PBEsol run on LiNbO3-type ZnSnO₃ (space group R3c, No. 161) finished: volume = 11 Å³ per atom